We ran PBEsol+DMFT on MoTeS4 (P2/m) (+1% biaxial strain in the (100) plane) and found that its computed bandgap is 0.00 eV.
When 2H-AlAuO2 (P6_3/mmc, No. 194) is calculated with r²SCAN-L, the heat of formation is -2.04 eV per atom.
When ordered SrGe0.5Si0.5N2 (I-4, No. 82) (in the Ca2GeSiN4 lattice) is calculated with r2SCAN, the computed bandgap is 4.19 eV.
We ran PET-OMat-S (machine-learned potential) on AuNRhSr2 (P4/mmm, No. 123) and found that its heat of formation is -0.70 eV per atom.
When RhTi5 (P4/mmm, No. 123) is calculated with PET-OMAD-S (machine-learned potential), the elastic stiffness constant C44 is 63.50 GPa, the Poisson's ratio (Voigt–Reuss–Hill average) is 0.344, the polycrystalline P-wave velocity is 5.356 km/s, the S-wave velocity of the polycrystalline material is 2.610 km/s and the elastic Debye temperature θ_D is 348.0 K.
When Hf4InN2Sn (P-6m2, No. 187) is calculated with PBEsol, the electrical resistivity at 300 K is 22.1 μΩ·cm.
When Hf3CN (R3m) is calculated with r2SCAN (remark: doubtful: the average over energy may be far from the value at the Fermi level itself, and can even change the other way), the DOS near E_F (about ±0.2 eV) is 0.545 states/eV per atom.
When IrV8 (I4/mmm, No. 139) is calculated with PBEsol (remark: without LO-TO splitting), the highest Γ-point phonon frequency is 343 cm⁻¹.
When A15 IrMo3 is calculated with HSE06, the volume per atom is 15.1 A^3/atom.
We ran SevenNet-l3i5 (machine-learned potential) on YSeO (Cmce) (remark: without LO-TO splitting) and found that its highest Γ-point phonon frequency is 476 cm⁻¹.
When ordered FrCs0.5K1.5Br3 (C2/m, No. 12) is calculated with HSE06+BSE, the index of refraction n at a wavelength of 589 nm accounting for electron-hole attraction is 1.806.
When Pd5SSc (P4/mmm, No. 123) is calculated with vdW-DF3-opt2, the volume per atom is 15.7 A^3/atom.
When CsInO4RbTl (P2/m, No. 10) is calculated with r²SCAN+D3(BJ), the softest optical mode frequency at q = 0 (negative if unstable) is 62.47 cm⁻¹, the mean clamped-ion dielectric constant is 4.411 and the direction-averaged n(0) is 2.100.
We ran r2SCAN on ordered In2Sb0.5P0.5Bi (I-4, No. 82) (remark: without LO-TO splitting) and found that its highest Γ-point phonon frequency is 289 cm⁻¹.
We ran r2SCAN on Co4NbV3 (I4/mmm, No. 139) and found that its volume per atom is 12.0 A^3/atom.
We ran HSE06 on Ti4S3O3 (C2) and found that its net spin moment is 0.40 μ_B/atom.